Calculated properties

Ru at the Σ17 (530)[001] symmetric tilt grain boundary in bcc Mo, 1.15 solute atoms per nm² by PBEsol (remark: the same calculation in r2SCAN missed its lab check) => lowest segregation energy E_seg,min with respect to the most stable solute site in bulk Mo (negative if bound) -1.03 eV